Calculated properties

CdB$_2$TiO$_6$ (R$\bar{3}$, No. 148) | GGA-PBEsol (remark: without LO-TO splitting) | top optical phonon: 1200 cm⁻¹
CsHS (P21/m) | r²SCAN (remark: without LO-TO splitting) | top optical phonon: 2661 cm⁻¹
Rb$_3$CdH$_5$ (I4/mcm, No. 140) | GGA-PBEsol (remark: without LO-TO splitting) | top optical phonon: 1435 cm⁻¹
BeIn$_2$SnAs$_2$P$_2$ (C2, No. 5), at 3 GPa | r²SCAN (remark: without LO-TO splitting) | top optical phonon: 561 cm⁻¹